DFT results

[r²SCAN+rVV10] R3̄m AgInO₂(112̄0)/R3̄m NiBr₂(0001): interface separation energy = 0.35 J/m^2, minimum interfacial distance = 3.14 Å, interfacial dipole shift = 0.05 eV
[r²SCAN+rVV10] zinc blende-structured SiC(110) with a Ta(110) overlayer (remark: this method failed its lab check): work of interfacial separation per unit area = 4.19 J/m^2, min(W_sep, 2γ_metal) = 4.19 J/m^2, equilibrium wetting angle θ_eq = 62 deg
[r²SCAN+rVV10] Cmcm Gd₃NbO₇(100)/R3̄m CaCN₂(011̄2): interface separation energy = 1.14 J/m^2, minimum interfacial distance = 2.18 Å, interfacial dipole shift = -0.59 eV
[r²SCAN+rVV10] C2/m Al2O3(100) on Pna21 ZnCl2(010): interface separation energy = 0.36 J/m^2, minimum interfacial distance = 2.09 Å, interfacial dipole shift = -1.39 eV
[r²SCAN+rVV10] P63/mmc Ti3Al(0001) on P63/mmc Hf3Al3C5(0001): interface separation energy = 3.41 J/m^2, minimum interfacial distance = 2.58 Å, Φ(film) − Φ(substrate) = 1.09 eV
[r²SCAN+rVV10] P3̄m1 Sc₂C(0001)/P6/mmm YCu₅(0001): interface separation energy = 3.06 J/m^2, minimum interfacial distance = 2.57 Å, Φ(film) − Φ(substrate) = -0.31 eV
[r²SCAN+rVV10] P6/mmm YCu₅(101̄0)/P6₃/mmc CaIn₂P₂(0001) (remark: this method failed a lab check: work of separation): interface separation energy = 2.22 J/m^2
[r²SCAN+rVV10] NiGe(210) with a NiAl(110) overlayer: work of interfacial separation per unit area = 2.30 J/m^2, min(W_sep, 2γ_metal) = 2.30 J/m^2, equilibrium wetting angle θ_eq = 81 deg, interlayer distance at the interface = 1.75 Å
[r²SCAN+rVV10] Pm3̄n Mo₃Ga(100)/Pca2₁ ZrO₂(100) (remark: this method failed a lab check: work of separation): interface separation energy = 2.21 J/m^2
[r²SCAN+rVV10] Ta-terminated tungsten carbide-structured TaN(0001) with a Cd(0001) overlayer: work of interfacial separation per unit area = 2.95 J/m^2, min(W_sep, 2γ_metal) = 0.92 J/m^2, equilibrium wetting angle θ_eq = 0 deg, interlayer distance at the interface = 2.49 Å
[r²SCAN+rVV10] F4̄3m SiGe(110)/I4̄2d CuInSe₂(110): interface separation work (W_sep) = 1.66 J/m^2, minimum distance across the interface = 2.35 Å, potential step due to the interface dipole = 0.22 eV
[r²SCAN+rVV10] LaScO₃(001) with an Ir(001) overlayer (remark: this method failed a lab check: a work of adhesion's change between two substrates): work of interfacial separation per unit area = 2.23 J/m^2, min(W_sep, 2γ_metal) = 2.23 J/m^2, equilibrium wetting angle θ_eq = 112 deg